Within DFT (r2SCAN), Pb8Se3STe4 (I4/mmm) (remark: doubtful: the cell and its end members may not have kept one structure) is found to have a Pb2SeTe–Pb2STe mixing energy (P4/mmm endmembers as reference) of -0.507 meV per atom.